PBEsol predicts that Mg3Co4Ga (P4/mmm) (lattice fixed to that of Mg3Rh4Ga) has a bulk modulus K of 69 GPa. PET-MAD-S 1.6 (machine-learned potential) gives La2HfRh4Si3 (P-4m2) a bulk modulus K of 127 GPa. r²SCAN gives Hg3Zn3S2Se4 (P3m1) a bulk modulus K of 59 GPa. PET-OMAD-S (machine-learned potential) gives YTiNbIr2 (I-4m2) a bulk modulus K of 159 GPa. MACE-MPA-0 (machine-learned potential) gives Ru3Ir2Cu2 (R-3m) a bulk modulus K of 250 GPa. PBEsol gives VCr2GaB4 (Pmmm) a bulk modulus K of 259 GPa. MACE-MPA-0 (machine-learned potential) predicts that W3VSi8 (Cmmm) has a bulk modulus K of 271 GPa. PET-OMat-S (machine-learned potential) gives FeCo2Ga3 (P4/mmm) a bulk modulus K of 174 GPa. PBEsol gives FrHgCu2S2 (C2/m) (on the lattice of FrAuCu2S2) a bulk modulus K of 16 GPa. PET-OMat-S (machine-learned potential) gives ZrW2AlC2 (P63/mmc) a bulk modulus K of 217 GPa. PET-OMAD-S (machine-learned potential) predicts that RhInCu2 (Pmm2) has a bulk modulus K of 142 GPa. r²SCAN predicts that YbSb2O4I (P4/mmm) has a bulk modulus K of 60 GPa.